Within HSE06 on r²SCAN geometries, an O atom (bonded to 2 Ga and 2 Zn; 3.41 Å from the defect) at interstitial H (charge +1; as a hydroxyl; nearest metals Ga at 2.5 Å, Zn at 2.5 Å, Ga at 2.7 Å, Ga at 3.4 Å and In at 3.4 Å) in amorphous InGaZnO4 (cooled at 270 K/ps) (remark: such values missed their lab check; a learned potential made the glass) is found to have a ¹⁷O quadrupolar coupling constant C_Q of -1.97 MHz.